First-principles data

Within DFT-r2SCAN, the neutral point defect V_{Te} (site 3 of 9) in trigonal InSb5Te9 in P3m1 (45-atom cell, from the pure elements) (remark: doubtful: it includes the strain energy of another functional's geometry) is found to have an E_f of 1.54 eV. The neutral point defect H_{i} in tetragonal IrAl5 in I4/mcm (24-atom cell, Ir-rich) was studied in vdW-DF-cx (remark: doubtful: it includes the strain energy of another functional's geometry), where its E_f equals 0.04 eV. The neutral point defect N_{i} in hexagonal MgAg6Al in P-6m2 (24-atom cell, from the pure elements) was studied in PET-OMat-S (machine-learned potential), where its E_f equals 1.23 eV. The neutral point defect H_{i} in tetragonal aluminum monoxycarbide in I-42d (32-atom cell, from the pure elements) was studied in DFT-PBEsol, where its E_f equals 1.55 eV. A neutral F interstitial in Si9C in I-4 (30-atom cell, Si-rich) was studied in vdW-DF (remark: doubtful: it includes the strain energy of another functional's geometry), where its E_f equals -0.89 eV. A neutral Li vacancy in LiLuTe2 in P-3m1 (36-atom cell, from the pure elements) was studied in SevenNet-0 (machine-learned potential), where its E_f equals 1.31 eV. The neutral point defect B_{i} in trigonal Zr3RhCu2Al3 in P31m (27-atom cell, from the pure elements) was studied in AM05 (remark: doubtful: it includes the strain energy of another functional's geometry), where its E_f equals 0.53 eV. The neutral point defect V_{Ba} in orthorhombic Ba2Pt5Ga4 in Fmmm (33-atom cell, from the pure elements) was studied in DFT-r2SCAN, where its E_f equals 2.86 eV.